Calculated properties

When a pair made of La on the Hf site and F on the O site in monoclinic hafnium(IV) oxide (space group No. 14) (charge -1, spin 1/2, on the O site with 3 Hf at a mean 2.08 Å, about C1 symmetry, nucleus: Hf with 7 O at 2.04 to 2.25 Å, 5.62 Å from the atom with the most spin) is calculated with PBEsol on HSE06 geometries (remark: hardly checked against measurements for such a metal; this charge is never the stable one; the orbital term is left out, and may be large; the isotropic part lacks core polarization), the ¹⁷⁷Hf isotropic hyperfine parameter a_iso is 17.6 MHz and the ¹⁷⁷Hf anisotropic hyperfine parameter b (A∥ = a + 2b) is -0.53 MHz.